DFT results

Formula	Case	Method	Remark	Shift of the onset of the O K-edge absorption (relative to the same atom without the defect) [eV]	Shift of the centroid of the O K-edge absorption (relative to the same atom without the defect) [eV]
low-density amorphous InGaZnO4 (5.24 g/cm³)	O atom (of a hydroxyl; neighbours Ga at 1.96 Å (which has 4 O), Zn at 2.04 Å (5 O), In at 2.52 Å (6 O); H at 0.984 Å; 0.98 Å from the defect) at interstitial H (charge +1; as a hydroxyl; nearest metals Ga at 2.4 Å, Zn at 2.5 Å, In at 2.9 Å, Zn at 2.9 Å and Zn at 3.0 Å)	r2SCAN with half a core hole	such values missed their lab check; a learned potential made the glass; includes a lasting rearrangement of the glass	1.82	1.18